Simulation summary

Crystal  Space group  Functional  Result
CdO2Cl2  C2/m  r²SCAN+rVV10  E_above_hull 6 meV/atom; cohesive energy 2.81 eV/atom; volumetric mass density 3.34 g/cm^3
In3Ti2  P4/m  r²SCAN  16 component of the elastic stiffness tensor in Voigt notation -3.7 GPa
Ag2SrTeSe  P3m1  r²SCAN+rVV10  electron effective mass mn* (density of states) 0.15 mₑ; effective density of states in the conduction band at 300 K 1.4e+18 per cm³; splitting between the lowest and second-lowest conduction bands 1.76 eV; effective mass (holes) 0.56 mₑ; valence-band density-of-states effective mass 1.0 mₑ; valence-band effective DOS at 300 K 2.7e+19 per cm³
Rh5Ta4  I4/mmm  r²SCAN  mean atoms-in-molecules (AIM) basin volume for Ta 14.4 Å3; mean atoms-in-molecules (AIM) basin volume for Rh 16.3 Å3
Ta7Al6  R-3m  r²SCAN  11 component of the elastic stiffness tensor in Voigt notation 330 GPa; 12 component of the elastic stiffness tensor in Voigt notation 106 GPa; 13 component of the elastic stiffness tensor in Voigt notation 104 GPa; 33 component of the elastic stiffness tensor in Voigt notation 305 GPa; 44 component of the elastic stiffness tensor in Voigt notation 85.3 GPa; 14 component of the elastic stiffness tensor in Voigt notation 10.1 GPa
Zn4Pt15Pd  P4/mmm  r²SCAN  Im ε_inter at ħω = 0.5 eV 97; Im ε_inter at ħω = 0.75 eV 85; Im ε_inter at ħω = 1 eV 60; Im ε_inter at ħω = 1.25 eV 40; Im ε_inter at ħω = 1.5 eV 32; Im ε_inter at ħω = 2 eV 21
V2CrIr9  P4/mmm  r²SCAN  worst-axis resistivity scaling figure of merit ρ0 × λ 10.7 ×10⁻¹⁶ Ω m²; degree of spin polarization of the current 3 %
Cu3KCs2P2  R-3m  r²SCAN+rVV10  ⟨q_Bader⟩(Cs) 0.67 e; ⟨q_Bader⟩(K) 0.82 e; ⟨q_Bader⟩(Cu) 0.00 e; ⟨q_Bader⟩(P) -1.08 e